Calculated properties

Q: What does r2SCAN give for NaCa₄F₁₀ (sodium calcium fluoride) [C2/m]?
A: The mean Bader basin volume (Na) is 7.5 Å³, the mean Bader basin volume (Ca) is 11.4 Å³ and the mean Bader basin volume (F) is 14.6 Å³.

Task: estimate the r2SCAN+rVV10 result for Cu3TaTe3S [R3m].
Answer: mean Bader basin volume (Cu) 15.5 Å³, mean Bader basin volume (Ta) 15.4 Å³, mean Bader basin volume (Te) 35.5 Å³ and mean Bader basin volume (S) 26.6 Å³

Q: What does r2SCAN give for CsAg(NO3)2 [C2/m]?
A: The electron density of states mass is 7.2 m_e, the effective density of conduction states at 300 K is 4.9e+20 per cm³, the distance to the next conduction band is 0.00 eV, the hole mass is 7.0 m_e, the hole density of states mass is 14 m_e and the effective density of valence states at 300 K is 1.3e+21 per cm³.

Q: What does r2SCAN+rVV10 give for Ba5YSe6 [C2/m]?
A: The elastic constant (C44) is 37.2 GPa, the elastic constant (C55) is 37.3 GPa, the elastic constant (C66) is 27.7 GPa, the elastic constant (C15) is -13.3 GPa, the elastic constant (C25) is 14.3 GPa and the elastic constant (C35) is 0.2 GPa.

Q: What does r2SCAN give for CaWB₃ (calcium tungsten boride) [P2₁/m]?
A: The field gradient Vzz (Ca) is -2.81 ×10²¹ V/m², the field gradient's asymmetry (Ca) is 0.09, the quadrupole coupling size (Ca) is 2.77 MHz, the highest NQR line (Ca) is 0.593 MHz, the field gradient Vzz (W) is -13.5 ×10²¹ V/m² and the field gradient's asymmetry (W) is 0.92.

Q: What does r2SCAN give for Ca2Ti2O5Se2 [C2/m]?
A: The electron mass (at 5° from c) is 0.24 m_e, the electron mass (along b) is 0.91 m_e and the electron mass (at 5° from the normal to the bc plane) is 0.95 m_e.

Task: estimate the r2SCAN shifted to the HSE06 gap result for KRbTeO₄ [Ama2].
Answer: refractive index at 589 nm (along a) 1.64, refractive index at 589 nm (along b) 1.65 and refractive index at 589 nm (along c) 1.64

Q: What does r2SCAN give for Co₅B₁₆ (cobalt boride) [Pmma]?
A: The mean Bader charge (Co) is 0.36 e and the mean Bader charge (B) is -0.11 e.

Task: estimate the r2SCAN result for ZrAuGe₂ (zirconium gold germanide) [I4/mmm].
Answer: energy of formation -0.42 eV per atom

Task: estimate the r2SCAN result for Ce₃ONSe₂ [C2/m].
Answer: net moment 0.43 μB per atom

Q: What does r2SCAN+rVV10 give for BiAlSe2 [R-3m]?
A: The wavelength (dip in reflectance) is 670 nm and the reflectance (dip in reflectance) is 26 %.

Q: What does r2SCAN+rVV10 give for K₂TlTaTe₄ (potassium thallium tantalum telluride) [I-4]?
A: The volume is 41.5 Å³ per atom.

Q: What does r2SCAN give for ScNi [Cmcm]?
A: The width of hyperbolic range is 0.00 eV and the mean interband ε2 from 800 to 2500 nm is 32.

Task: estimate the r2SCAN result for MAX-phase GaMo₂C.
Answer: quadrupole coupling size (Ga) 50.8 MHz, highest NQR line (Ga) 25.4 MHz, field gradient Vzz (C) 0.11 ×10²¹ V/m² and field gradient's asymmetry (C) 0.00

Task: estimate the r2SCAN result for Li₂SrCu₂As₂ (lithium strontium copper arsenide) [R-3m].
Answer: permittivity at 633 nm (ε1) 12 and permittivity at 633 nm (ε2) 11

Task: estimate the r2SCAN result for PbTiO₃ (lead titanate) [R-3].
Answer: electrons per atom (filled shells, O 2p) 4.9 and band centre from the valence band top (filled shells, O 2p) -2.84 eV

Task: estimate the r2SCAN result for Hf₂NbSi₂ (hafnium niobium silicide) [P4/mbm].
Answer: calculated band gap with spin-orbit coupling 0.00 eV

Task: estimate the r2SCAN result for intermetallic YRuGa [Pnma] (remark: metallic, and in good metals electrons carry most of the heat).
Answer: bulk over shear modulus 3.11, longitudinal sound speed 4.66 km/s, transverse sound speed 2.21 km/s, mean sound speed 2.49 km/s, Debye temperature 278 K and minimum lattice thermal conductivity 0.71 W/(m K)

Q: What does r2SCAN give for intermetallic Hf₂Ni₃Au [P4mm]?
A: The colour CIELAB (L*) is 70, the colour CIELAB (a*) is 1, the colour CIELAB (b*) is -6 and the colour CIELAB (C*) is 6.

Q: What does r2SCAN+rVV10 give for the 121Sb nuclear gamma resonance (NGR) spectrum of InSnSb (indium tin antimonide) [P3m1]?
A: The isomer shift against InSb (Sb) is -0.82 mm/s, the quadrupole coupling (Sb) is -1.09 mm/s, the field gradient Vzz (Sb) is 2.48 ×10²¹ V/m² and the field gradient's asymmetry (Sb) is 0.00.

Q: What does r2SCAN+rVV10 shifted to the HSE06 gap give for NpAc₂N₂Te₂ [C2/m]?
A: The refractive index at 589 nm (along b) is 1.82, the refractive index at 589 nm (at 12° from a) is 2.77 and the refractive index at 589 nm (at 20° from c) is 2.90.

Q: What does r2SCAN give for Tl3(CO3)F [P63/m]?
A: The distance to the next valence band is 0.00 eV.

Q: What does r2SCAN+rVV10 give for Na3La2NpS6 [C2/m]?
A: The energy above hull is 1 meV/atom, the cohesive energy is 4.98 eV/atom and the density is 4.36 g/cm³.

Task: estimate the r2SCAN result for intermetallic Sc₄Ru₃Cu [P4/mmm].
Answer: bulk modulus 137 GPa

Task: estimate the r2SCAN result for Ho₂Si₂O₇ [P-1] (remark: 4f levels left out).
Answer: calculated band gap 5.41 eV

Task: estimate the r2SCAN+U+rVV10 result for CsRbNiI₄ (cesium rubidium nickel iodide) [P2₁/m].
Answer: field gradient Vzz (Cs) 3.05 ×10²¹ V/m², field gradient's asymmetry (Cs) 0.31, quadrupole coupling size (Cs) 0.253 MHz, highest NQR line (Cs) 0.054 MHz, field gradient Vzz (Rb) -1.92 ×10²¹ V/m² and field gradient's asymmetry (Rb) 0.93

Q: What does r2SCAN+rVV10 give for Eu₅Sn₂As₆ (europium tin arsenide) [Pbam]?
A: The absorption of a small sphere in water (400 to 700 nm) is 8.8 μm²/μm³ and the absorption of a small sphere in water (700 to 1350 nm) is 5.3 μm²/μm³.

Q: What does r2SCAN give for NbCrSi (niobium chromium silicide) [P-62m]?
A: The mean Bader charge (Nb) is 0.94 e, the mean Bader charge (Cr) is 0.40 e and the mean Bader charge (Si) is -1.34 e.

Task: estimate the r2SCAN result for Hf₅TiC₆ (hafnium titanium carbide) [C2/m].
Answer: shear modulus 191 GPa, Young's modulus 455 GPa, Poisson ratio 0.19, density 11.5 g/cm³, hydrostatic bulk modulus 245 GPa and universal anisotropy index 0.01

Task: estimate the r2SCAN result for Ag8In2Ga [C2/m] (remark: metallic, and in good metals electrons carry most of the heat).
Answer: bulk over shear modulus 4.59, longitudinal sound speed 3.47 km/s, transverse sound speed 1.42 km/s, mean sound speed 1.61 km/s, Debye temperature 183 K and minimum lattice thermal conductivity 0.51 W/(m K)

Q: What does r2SCAN give for HfTiN₂ (hafnium titanium nitride) [R-3m]?
A: The absorption of a small sphere in water (400 to 700 nm) is 52 μm²/μm³ and the absorption of a small sphere in water (700 to 1350 nm) is 1.8 μm²/μm³.

Task: estimate the r2SCAN result for Ti₈CrGe₂ (titanium chromium germanide) [Immm].
Answer: nearest neighbours (Ti–Cr) 2.36 Å, nearest neighbours (Ti–Ge) 2.76 Å and nearest neighbours (Ti–Ti) 2.76 Å